First-principles data

Formula  Symmetry  System  Functional  Computed E_g (direct) [eV]
orthorhombic BeSiN2  Pna21  at 10 GPa  r²SCAN  5.932